DFT results

Calculations on the ligand transfer F* + SiBr4 → Br* + SiFBr3, which hands Br to a top Zr atom (originally bonded to 5 F and 3 O) on fluorinated monoclinic ZrO2(-111) surface at a F coverage of 18.0 nm⁻² (lateral cell area of 1.33 nm²) with ωB97M-V//r²SCAN+rVV10 (remark: not checked against measurements; the product has a lower form; the starting site has a lower form; the surface is metastable, as it has a lower form) yield a reaction energy ΔE = E(separated products) − E(separated reactants) of 0.63 eV and a desorption energy of the gaseous reaction product of 0.90 eV. With RPBE//rev-vdW-DF2, we obtain for the reaction Zr(MeCp)2* → Zr(cyclo[C(CH3)CHCCHCH])(MeCp)* + H* on Al-terminated D023-ZrAl3(110) (remark: this method puts whole depositions too far uphill; an adsorbate's ring lies on the surface, and has nearly left its metal) a ΔE of reaction with adsorbates at infinite separation of -0.37 eV. Calculations on CH2C(CH)N* → CH2CCH* + N* on Al/Cu-terminated θ-CuAl2(101) with optB88-vdW//rev-vdW-DF2 (remark: not checked against measurements; the surface itself rearranges) yield a ΔE of reaction with adsorbates at infinite separation of -0.17 eV. Calculations on the reaction Cu(acac)2* + H* → Cu(acac)* + Hacac* on Al/Cu-terminated η2-CuAl(001) (axes b < c < a) (Hacac: acetylacetone (enol), acac: acetylacetonate) with r²SCAN+rVV10//rev-vdW-DF2 (remark: this method puts whole depositions too far uphill) yield a ΔE of reaction with adsorbates at infinite separation of -0.79 eV. Calculations on the ligand transfer F* + HBr → Br* + HF, which hands Br to a top Hf atom (originally bonded to 5 F and 3 O) on fluorinated monoclinic HfO2(-111) surface at a F coverage of 18.3 nm⁻² (lateral cell area of 1.31 nm²) with rev-vdW-DF2//r²SCAN+rVV10 (remark: not checked against measurements; a surface atom is also pulled from its site; other bonds change too; the starting site has a lower form; the surface is metastable, as it has a lower form) yield a ΔE from separated reactants to adsorbed products, prior to desorption of -0.11 eV. Calculations on the reaction As-Se + HCl → As-Cl + H-Se of one molecule with one As-Se bond in a-As2Se3 (averaged over 3 representative bonds) with rev-vdW-DF2 on r²SCAN+rVV10 geometries (remark: the same calculation in r2SCAN+rVV10 missed its lab check on reaction energies; a learned potential made the glass; many such bonds gave no path; at some sites it includes a lasting rearrangement of the glass) yield an overall reaction energy from the free gas molecule and guest-free glass to the product (negative if downhill) of 0.28 eV. With optB88-vdW//rev-vdW-DF2, we obtain for Co(CO)3(NO)* dissociation into Co(CO)2(NO)* and CO* on Co(0001) (remark: this method puts whole depositions too far uphill; a ligand is bound by another atom than usual) a ΔE of reaction with adsorbates at infinite separation of -0.17 eV. Calculations on the reaction O-H* + O-Mg(C5H5)* → (O)2Mg* + CpH (later ligand exchange; following O-H* + MgCp2 → O-Mg(C5H5)* + CpH; the grafted Mg is bonded to one O and one OH of the surface) on hydroxylated α-cristobalite SiO2(101) (single silanols, 4.9 OH/nm²) (periodic cell with a 1.63 nm² cross section) with HSE06-D3(BJ)//r²SCAN+rVV10 (remark: not checked against measurements; may be largely strain) yield a reaction energy ΔE with the products at infinite separation of 0.83 eV, a reaction energy to the adsorbed products, before desorption of -0.09 eV and a ΔE for desorption of the volatile product of 0.92 eV. Calculations on CH3CH2OH* → CH3CHOH* + H* on acac-precovered Ru(0001) (2.5 acac/nm²) (1.59 nm² cell, acac: acetylacetonate) with optB88-vdW//rev-vdW-DF2 (remark: not checked against measurements) yield a ΔE of reaction with adsorbates at infinite separation of 0.05 eV. With RPBE//rev-vdW-DF2, we obtain for CHCHCHCCCH* → CHCHCHCC* + CH* on hex. MoSi2(10-11) (Si-term.) (remark: not checked against measurements) a ΔE of reaction with adsorbates at infinite separation of 0.00 eV. Calculations on the dissociation of adsorbed CH2CF2 into adsorbed CHCF2 and H on Rh(100) with rev-vdW-DF2 (remark: not checked against measurements) yield a ΔE of reaction with adsorbates at infinite separation of -0.04 eV. With rev-vdW-DF2, we obtain for the reaction Hf(cyclo[CCHCHCHCH])Cp(NH)Cl* → Hf(cyclo[CCHCHCHCH])CpCl* + NH* on Hf/N-terminated HfN(100) (remark: this method puts whole depositions too far uphill) a ΔE of reaction with adsorbates at infinite separation of 1.10 eV. Calculations on the ligand transfer F* + SiCl4 → Cl* + SiFCl3, which hands Cl to a top Al atom (originally bonded to 3 O and 3 F; already with 2 Cl in place of as many F) on α-Al2O3(0001) slab with a fluorinated surface holding 15.3 F per nm² (lateral cell area of 1.37 nm²) with RPBE//r²SCAN+rVV10 (remark: not checked against measurements; a state may be metastable) yield an E_rxn for the most stable form of the surface found, isolated reactants to isolated products of 1.13 eV. Calculations on the etch step F2(g) → 2 F (together on the site's own Ge), with the surface's Ge-Ge and Ge-Ge parted, and Ge-Ge formed (the first reaction of F2 near the Ge-H end group's bond of (*Ge)(*GeH)2GeH) on Ge(110):H (1 H per top Ge) (periodic slab with a lateral area of 1.36 nm²) with rev-vdW-DF2//r²SCAN+rVV10 (remark: not checked against measurements) yield an energy of the product state with respect to the non-interacting reactants of -5.09 eV. Calculations on the reaction HF* → F* + H* on Si-terminated Mo3Si(110) precovered with 17.7 F per nm² (1.35 nm² cell) with RPBE//rev-vdW-DF2 (remark: not checked against measurements; the surface itself rearranges; the layer rearranges into a higher form than its reference, and a lower one may exist) yield a ΔE of reaction with adsorbates at infinite separation of 0.71 eV. Calculations on the reaction HCOOH* → COOH* + H* on Ir(111) precovered with 7.8 CO per nm² (1.03 nm² cell) with r²SCAN+rVV10//rev-vdW-DF2 (remark: not checked against measurements; the layer rearranges into a higher form than its reference, and a lower one may exist) yield a ΔE of reaction with adsorbates at infinite separation of -0.45 eV. With r²SCAN+rVV10//rev-vdW-DF2, we obtain for dissociation of adsorbed N2H4 into 2 adsorbed NH2 on Mo(321) at a Cl precoverage of 7.2 nm⁻² (simulation cell of 1.11 nm² in the surface plane) (remark: not checked against measurements) a ΔE of reaction with adsorbates at infinite separation of -2.90 eV. With rev-vdW-DF2, we obtain for the step SiH4* → SiH3* + H* on EtCp-precovered NiSi(111) (Ni/Si termination, 1.9 EtCp nm⁻²) (simulation cell of 1.54 nm² in the surface plane) (remark: not checked against measurements; an adsorbed state may be short-lived) a ΔE of reaction with adsorbates at infinite separation of -1.16 eV. Calculations on the reaction SiH3Cl* → SiH2Cl* + H* on Co/Si-terminated CoSi(100) precovered with 3.4 CO per nm² (1.17 nm² cell) with optB88-vdW//rev-vdW-DF2 (remark: not checked against measurements; it may split as it lands) yield a ΔE of reaction with adsorbates at infinite separation of 0.02 eV. With r²SCAN+rVV10, we obtain for the reaction Zn-O + HCl → Zn-Cl + H-O of one molecule with one Zn-O bond in a-InGaZnO4 (single representative site, bond length 1.98 Å, nearest neighbors 4 O for the attacked Zn and 3 Zn and 1 In for the leaving O, whose other bonds lie at 86°, 109° and 114° to the breaking bond) (remark: this method missed its lab check on reaction energies; a learned potential made the glass; other bonds change too; the search is unsure in glasses with a metal; the molecule falls apart with no barrier; the attacked bond doesn't fully break; includes a lasting rearrangement of the glass) an overall reaction energy from the free gas molecule and guest-free glass to the product (negative if downhill) of 0.65 eV. Calculations on the decomposition of chemisorbed or physisorbed CH3OH to surface-bound CH3O and H on Al/Ru-terminated RuAl(110) with optB88-vdW//rev-vdW-DF2 (remark: not checked against measurements) yield a ΔE of reaction with adsorbates at infinite separation of -0.99 eV. Calculations on the reaction Si-H + HBr → Si-Br + H2 of one molecule with one Si-H bond in amorphous hydrogenated silicon carbide (a-SiC:H) containing 42 at.% hydrogen (Si40C44H60 model) (attacked Si[1H, 1C, 2Si] on a typical 1.48 Å bond, leaving H[1Si]) with r²SCAN+rVV10 (remark: this method missed its lab check on reaction energies; the glass is a bond-switching model; includes a lasting rearrangement of the glass) yield an energy of reaction (referenced to the free gas and pristine glass, with the byproduct desorbed to the gas phase, negative when favorable) of 0.02 eV. With optB88-vdW//rev-vdW-DF2, we obtain for CH3NH2* → CH3* + NH2* on Al-terminated NiAl(100) (remark: not checked against measurements) a ΔE of reaction with adsorbates at infinite separation of -1.69 eV. With ωB97M-V//r²SCAN+rVV10, we obtain for the etch step *SH + *SH → *S + H2S(g) (H2S forming from SH and a neighbouring SH; once the site has reacted with 2 HF) on zb-ZnS(110), bare (lateral cell area of 1.22 nm²) (remark: not checked against measurements; the initial surface has a lower form; the initial surface may have a lower form) a ΔE_rxn (to separated products) of -0.07 eV and a reaction energy to the adsorbed products, before desorption of -0.73 eV. With RPBE//rev-vdW-DF2, we obtain for dissociation of adsorbed TaI into adsorbed Ta and I on Si-terminated TaSi2(10-12) precovered with 15.7 Si per nm² (simulation cell of 1.53 nm² in the surface plane) (remark: this method puts whole depositions too far uphill; the surface itself rearranges; the layer rearranges into a lower form than its reference; an adsorbed state may be short-lived; the layer is metastable) a ΔE of reaction with adsorbates at infinite separation of 0.79 eV. Calculations on the reaction CH3NCH2* → CH2NCH2* + H* on Pt(111) with optB88-vdW//rev-vdW-DF2 (remark: not checked against measurements) yield a ΔE of reaction with adsorbates at infinite separation of 0.09 eV. With PBE0-D3(BJ) on r²SCAN+rVV10 geometries, we obtain for the reaction Ge-Ge + H2 → Ge-H + H-Ge of one molecule with one Ge-Ge bond in a-GeSe (for a typical Ge–Ge bond of 2.55 Å, with 2 Se and 2 Ge neighbors on the attacked atom and 3 Se and 1 Ge on the leaving atom, whose other bonds make angles of 105°, 115° and 132° with this bond) (remark: the same calculation in r2SCAN+rVV10 missed its lab check on reaction energies; a learned potential made the glass; includes a lasting rearrangement of the glass) an overall reaction energy from the free gas molecule and guest-free glass to the product (negative if downhill) of 0.43 eV. Calculations on H2_ads → 2 H_ads on WSi2(112) (tetragonal, Si-terminated, H precoverage 9.6 nm⁻²) (simulation cell of 1.24 nm² in the surface plane) with r²SCAN+rVV10//rev-vdW-DF2 (remark: not checked against measurements; the layer rearranges into a higher form than its reference, and a lower one may exist) yield a ΔE of reaction with adsorbates at infinite separation of -0.02 eV. Calculations on the reaction Si-Si + HCl → Si-Cl + H-Si of one molecule with one Si-Si bond in amorphous SiO_x (x = 1.5) in a supercell of composition Si44O66 (averaged over 3 representative bonds) with rev-vdW-DF2 on r²SCAN+rVV10 geometries (remark: the same calculation in r2SCAN+rVV10 missed its lab check on reaction energies; the glass is a bond-switching model; many such bonds gave no path) yield an overall reaction energy from the free gas molecule and guest-free glass to the product (negative if downhill) of -0.06 eV. Calculations on the etch step *Al + *NH2 + HCl(g) → *Al-Cl + NH3(g) (HCl turning NH2 into NH3; once the site has reacted with 1 HCl) on AlN(10-10) passivated with a single NH2 on every outermost Al and a single H on every outermost N (periodic slab with a lateral area of 0.93 nm²) with r²SCAN+rVV10 (remark: not checked against measurements; other bonds change too) yield a reaction energy ΔE at the most favourable site found (isolated reactants to isolated products) of -0.20 eV. With RPBE//r²SCAN+rVV10, we obtain for the ligand transfer F* + NbCl5 → Cl* + NbFCl4, which hands Cl to a top Al atom (originally bonded to 5 F) on α-AlF3(01-12) (CN = 5 site) (lateral cell area of 1.92 nm²) (remark: not checked against measurements; the ligand ends on another atom) a reaction energy ΔE = E(separated products) − E(separated reactants) of 0.16 eV. With RPBE//r²SCAN+rVV10, we obtain for the ligand transfer F* + SiI4 → I* + SiFI3, which hands I to a top Hf atom (originally bonded to 6 F) on (100)-oriented HfF4 surface (lateral cell area of 1.52 nm²) (remark: not checked against measurements; the product has a lower form) a reaction energy ΔE = E(separated products) − E(separated reactants) of 0.56 eV and a desorption energy of the gaseous reaction product of -0.30 eV.